Computed values

The (F_i + Al_Ga) complex in wurtzite GaN (charge +1, Cs symmetry, local vibrational mode: the 7th highest of 7, in a phonon gap) was studied in DFT (r2SCAN), where its KE(defect Al)/KE(mode) equals 0.46, its mode kinetic energy fraction on N at 1.87 Å from the defect's Al equals 0.09, its fraction of the mode's kinetic energy on an N atom 1.85 Å from the defect's Al (larger fraction of 2 such atoms) equals 0.03, its mode kinetic energy fraction on N at 1.53 Å from the defect's F equals 0.03, its fractional contribution to the mode's kinetic energy from the smaller contributor of 2 nitrogen atoms 1.85 Å from the defect's aluminum equals 0.03 and its KE(defect F)/KE(mode) equals 0.02.

Within DFT (r2SCAN), the (O_i + Au_Si) complex in diamond cubic Si (charge 0, Cs symmetry, local vibrational mode: the highest of 2, an asymmetric Si-O-Si stretch) is found to have a KE(defect O)/KE(mode) of 0.80, a fraction of the mode's kinetic energy on a Si atom 1.62 Å from the defect's O atom of 0.10, a fraction of the mode's kinetic energy on a Si atom 1.63 Å from the defect's O atom of 0.09 and a displacement angle θ relative to ⟨111⟩ (defect O) of 3 degrees.

The (H_i + N_O) complex in alpha-quartz SiO2 (charge 0, C1 symmetry, local vibrational mode: the 2nd highest of 3, a bend or wag of H across its bond to N) was studied in DFT (r2SCAN) (remark: may lie within the host's longitudinal optical band), where its KE(defect H)/KE(mode) equals 0.53, its KE(defect N)/KE(mode) equals 0.32, its fraction of the mode's kinetic energy on a Si atom 1.70 Å from the defect's N atom equals 0.02, its fraction of the mode's kinetic energy on a Si atom 1.69 Å from the defect's N atom equals 0.02 and its vibration angle of the defect's H atom with respect to the c-axis equals 55 degrees.

The N_i defect in baddeleyite-type HfO2 (charge 0, at a 3-fold site of O, C1 symmetry, local vibrational mode: the only one, mainly a stretch of O-N) was studied in DFT (r2SCAN), where its mode kinetic energy fraction on O at 1.40 Å from the defect's N equals 0.51 and its KE(defect N)/KE(mode) equals 0.48.

The (C_Si + C_N) complex in β-Si3N4 (charge 0, Cs symmetry, local vibrational mode: the highest of 3, in a phonon gap) was studied in DFT (r2SCAN) (remark: may lie within the host's longitudinal optical band), where its highest single-atom kinetic energy fraction of the mode among 3 N neighbors at 1.55 Å from the defect C atom equals 0.24, its fractional contribution to the mode kinetic energy from the defect's carbon closest to nitrogen equals 0.20, its proportion of the vibrational mode's kinetic energy carried by an N neighbour 1.55 Å away from the C of the defect (2nd greatest share of 3 such neighbours) equals 0.12, its fractional contribution to the mode's kinetic energy from the defect's carbon atom nearest to carbon equals 0.06, its kinetic energy distribution (KED) fraction for the 3rd most contributing of 3 N atoms located 1.55 Å from the defect C equals 0.05 and its fraction of the mode's kinetic energy on a Si atom 1.86 Å from the defect's C atom equals 0.04.

The (Si_C + Cl_C) complex in 4H-SiC (4H polytype, charge +1, Cs symmetry, local vibrational mode: the highest of 3, in a phonon gap) was studied in DFT (r2SCAN) (remark: the structure may be metastable in r2SCAN), where its KE(defect Si)/KE(mode) equals 0.46, its E_kin(atom)/E_kin(mode) for one Si at 2.12 Å from the defect Si equals 0.14, its E_kin(atom)/E_kin(mode) for Si at 2.14 Å from the defect's Si (higher ratio of 2 such atoms) equals 0.11, its fractional contribution to the mode kinetic energy from the lesser contributor of 2 silicon atoms 2.14 Å from the defect's silicon equals 0.05, its E_kin(atom)/E_kin(mode) for one Si at 2.16 Å from the defect Si equals 0.04 and its vibration angle of the defect's Si atom with respect to the c-axis equals 65 degrees.